Simulation summary

formula & space group & system & theory & r2SCAN E$_{ad}$(NH) [eV] & r2SCAN E$_{ad}$(NH$_2$) [eV] & ΔE$_{ad}$(NH) − ΔE$_{ad}$(NH$_2$) from DFT with r²SCAN [eV] \\
\hline
MnYGe & No. 129 & (001)-oriented surface, slab: large & r²SCAN & -0.81 & -1.69 & 0.88 \\
Al$_3$Mn$_2$ & No. 139 & (001)-oriented surface, slab: large & r²SCAN & -0.55 & -1.44 & 0.88 \\